{"formula": "Rb2ThSnS4", "sg": "P2/m, #10", "case": "neutral tin vacancy (VSn), 32-atom cell, from the pure elements", "xc": "DFT-r2SCAN", "ΔE_f [eV]": 1.64}
{"formula": "Ca2Ir2InSn3", "sg": "Cm, #8", "case": "(010) face, 6.5 Å film", "xc": "DFT-r2SCAN", "average nearest-neighbour interatomic distance [angstrom]": 2.745, "slab thickness d between the centres of the outermost atoms [angstrom]": 4.801, "shortest interatomic distance d_min [angstrom]": 2.636}